PBEsol gives the (100) surface of Fr$_5$HF$_4$ in #87 (film thickness 9.7 Å) an ionization energy of 2.9 eV.

SevenNet-0 (machine-learned potential) gives Na$_4$Se$_3$S in #156 a bulk modulus of 21 GPa.

DD-r2SCANH gives a substitutional tin impurity at the phosphorus site ($\mathrm{Sn_{P}}$) (site 4 of 5) in Al$_2$In$_4$P$_5$Sb in #1 (1 out of 10) a calculated gap between filled and empty levels of 0.000 eV.

HSE06 gives the (11$\bar{2}$0) surface of GaTi$_4$C$_2$As in #187 (film thickness 7.7 Å) (remark: doubtful: it includes the strain energy of another functional's geometry) a surface energy of 2.3 J/m2.

LDA predicts that a neutral C vacancy (site 3 of 3) in Ge7Si2C3 in Cm (36-atom cell) has a density of states within about 0.4 eV of the Fermi level of 0.135 states/eV per atom.

PBEsol predicts that a neutral carbon self-interstitial ($\mathrm{C_{i}}$) in Zr$_4$HfC$_5$ in #139 (simulation box of 50 atoms) has a density of states within about 0.4 eV of the Fermi level of 0.174 states/eV per atom.

PBEsol gives the (10$\bar{1}$0) surface of HfPo in #194 (film thickness 12.8 Å) a surface energy of 0.4 J/m2.

PBEsol gives a neutral molybdenum monovacancy ($\mathrm{V_{Mo}}$) in Mo$_3$Se$_3$I in #148 (simulation box of 28 atoms) a density of states within about 0.4 eV of the Fermi level of 0.471 states/eV per atom.

LDA gives Cu substituting for Ni in Ca4Ni in R-3m (1 in 7) a density of states within about 0.4 eV of the Fermi level of 0.739 states/eV per atom.

PBEsol predicts that the (101) surface of CoSn$_2$ (cobalt distannide) in #140 (film thickness 4.1 Å) has a work function of 4.5 eV.

MACE-MPA-0 (machine-learned potential) predicts that the (110) surface of SrCa2Zn3 in P4/mmm (5.2 Å film) has a surface energy of 0.5 J/m2.

PBEsol predicts that a substitutional sulfur impurity at the bromine site ($\mathrm{S_{Br}}$) in H$_4$CoO$_2$Br$_2$ in #12 (1 out of 6) has a lattice constant a of 8.770 Å, a lattice constant b of 8.249 Å, a lattice constant c of 3.609 Å, a mean distance from the doped site to its 2 nearest neighbours of 2.103 Å and a change in volume per atom of -5.652 %.